Computed values

YbFeB4 [Pbam] | r2SCAN meta-GGA | maximum spin moment within an atomic sphere 1.35 μ_B | E(best non-AM order) − E(best AM order) -13 meV per magnetic atom